Computed values

- parallel-plate capacitor of wurtzite-type AlN(0001) with both Pt(111) plates grounded, 8 cation planes thick, fcc Pt strained to fit the film, abrupt single-domain model, with 1/3 N removed and 1/3 O added for each outermost cation at its top interface, polarized away from the top interface: PBEsol on r2SCAN+rVV10 geometries (remark: not checked against measurements; an electrode reconstructed) out-of-plane electric field in the film (negative if it opposes the polarization) 0.6 MV/cm
- a shorted capacitor of polar (Pca21) HfO2 (001) between N-ended TaN(111) electrodes, 8 cation planes thick, rock-salt TaN strained to fit the film, abrupt single-domain model, polarization counted from cubic fluorite: TASK on r2SCAN+rVV10 geometries (remark: not checked against measurements; an electrode reconstructed) out-of-plane electric field in the film (negative if it opposes the polarization) 12.8 MV/cm